Computed values

According to DFT (PBEsol), the (010) surface of Pb2SnS3 (Pmmn) (6.2 Å film) has a surface energy of 0.51 J/m².
At the r2SCAN meta-GGA level, Ag8CuIn5 (P3m1) shows a lattice constant a of 3.074 Å and a lattice constant c of 33.57 Å.
According to r²SCAN+SOC, the (100) surface of BaAg2GaSn (P4/nmm) (11.8 Å film) has a work function of 3.58 eV.
According to BEEF-vdW, Ba6As4BiSb (P31m) has an energy of mixing from Ba3As2Bi and Ba3As2Sb in the P-62m structure of 0.690 meV/atom.
At the SCAN+rVV10 level, MgZrCo4 (F-43m) shows a density of states within about 0.4 eV of the Fermi level of 0.856 states/eV per atom, a spin polarisation near the Fermi level of -42.65 % and a largest spin moment on one atom of 1.385 μB.
According to MS1, Mg8MnNi15 (R-3m) has a density of states within about 0.4 eV of the Fermi level of 0.793 states/eV per atom and a largest spin moment on one atom of 3.449 μB.
At the DFT (PBEsol) level, a neutral Ni vacancy in Ba4NiO6 (R-3c) (44-atom cell, from the pure elements) shows a formation energy of 4.49 eV.
At the r2SCAN meta-GGA level, the (10-10) surface of Rb2NaP (P63/mmc) (13.7 Å film) (remark: doubtful: the gap is so narrow that the bands may be crossed or inverted) shows a computed smallest direct gap of 0.111 eV.
According to DFT-LDA, Rb2TeCl4I2 (I4/m) has a volume of 30.5 Å³ per atom.
At the TM level, a neutral Ga vacancy (site 2 of 3) in Ca4MgGa3 (P4/mmm) (32-atom cell, from the pure elements) (remark: doubtful: it includes the strain energy of another functional's geometry) shows a formation energy of 1.60 eV.
According to r²SCAN+SOC, a two-dimensional crystal of MgSnGe2O6 (R3) (3 layers) (remark: doubtful) has an electron affinity of 2.91 eV.
According to rVV10, a two-dimensional crystal of CeH2P2O6 (P-3m1) (2 layers) has an ionization energy of 6.72 eV.
At the HSE06 hybrid DFT level, the (110) surface of BaSc4Al5 (P4/mmm) (9.8 Å film) shows a density of states within about 0.2 eV of the Fermi level of 0.455 states/eV per atom.
At the r²SCAN+rVV10 level, the (010) surface of Ta5Cr (Cmmm) (13.6 Å film) shows a density of states within about 0.2 eV of the Fermi level of 1.183 states/eV per atom.
At the r2SCAN meta-GGA level, a neutral Co vacancy (site 3 of 4) in Ta2NbMoCo8 (P3m1) (36-atom cell, from the pure elements) shows a formation energy of 2.23 eV.
According to DFT (PBEsol), the (100) surface of Ba2CdAsBi (Cmc21) (7.1 Å film) has a surface energy of 0.67 J/m².
At the BEEF-vdW level, SrAu2P (I-4m2) shows a lowest optical phonon at the zone centre (negative if imaginary) of 53.50 cm⁻¹.
At the r2SCAN meta-GGA level, a neutral missing cesium atom (v_Cs) in Cs2N3Br (P4/mbm) (24-atom cell) shows a mean outward shift of the defect site's first shell of neighbours of 0.187 Å and a largest shift of a host atom of 0.456 Å.
At the HSE06+D3(BJ) level, Ta6Re6S23Cl (P1) shows a density of states within about 0.4 eV of the Fermi level of 0.153 states/eV per atom.
According to TASK, a neutral missing scandium atom (v_Sc) (site 3 of 3) in Sc5AlN6 (Pmmm) (48-atom cell) (remark: doubtful: the moment doesn't fit the electron count, so bands are partly filled on this k-mesh) has a net spin moment of the cell of 1.224 μB and a largest spin moment on one atom of 0.184 μB.
According to MACE-MPA-0 (machine-learned potential), Rb2PuO2Br4 (C2/m) has a formation energy of -2.06 eV per atom.
At the DFT (PBEsol) level, the (001) surface of nickel metasilicate (NiSiO3) (C2/c) (4.9 Å film) (remark: doubtful: the cells may differ in a second way, such as a distortion that only some of them made, so their differences needn't come from the stated change) shows a surface energy of 1.04 J/m².
At the PET-OMat-S (machine-learned potential) level, ZrNb7Ni (Imm2) shows a bulk modulus of 160 GPa.
According to PET-OMat-S (machine-learned potential), Zr2AuC (Cmcm) has a shear modulus (Hill average) of 64.93 GPa, a Young's modulus (Hill average) of 169.6 GPa, a Poisson's ratio (Hill average) of 0.306, a longitudinal speed of sound in a polycrystal of 4.900 km/s, a transverse speed of sound in a polycrystal of 2.589 km/s and an elastic Debye temperature of 336.6 K.
According to vdW-DF3-opt2, the (100) surface of Al3BP3As (Pmm2) (9.2 Å film) has an ionization energy of 5.29 eV.
According to r2SCAN meta-GGA, a neutral Y vacancy (next to 6 Ga, 1 Pd and 7 Pt) in Y2Pt3PdGa2 (P3m1) (32-atom cell) has a density of states within about 0.4 eV of the Fermi level of 0.445 states/eV per atom.
Experiment gives bulk Rh2S3 (orthorhombic, Pbcn) a band gap of 0.8 eV (thermal gap). According to HSE06 hybrid DFT, the (010) surface of bowieite (rhodium(III) sulfide) (8.9 Å film) has a computed smallest direct gap of 0.732 eV.
According to v2-sregTM, TaFePt2 (I4/mmm) has a magnetic moment of 0.56 μB per atom.
According to r2SCAN meta-GGA, the (100) surface of CaIr2SiGe (I4mm) (8.2 Å film) has a mean distance to the nearest neighbour of 2.509 Å, a distance between the film's outermost nuclei of 6.709 Å and a shortest distance between two atoms of 2.320 Å.
At the DFT-LDA level, a neutral Te-on-Bi antisite (next to 2 Se and 4 Te) in a sheet of Bi2Sb4SeTe8 (30-atom cell, from the pure elements) (remark: doubtful: it includes the strain energy of another functional's geometry) shows a formation energy of 1.33 eV.
According to DFT-LDA, zirconium tungstate (ZrW2O8) (P-3m1) has a hole mass (harmonic mean over directions) of 2.901 m_e.
At the TASK level, chlorine incorporated on the sulfur sublattice (Cl_S) (site 2 of 4) in ZrSn3S6Te2 (Cm) (1 in 12) shows a density of states within about 0.4 eV of the Fermi level of 0.205 states/eV per atom.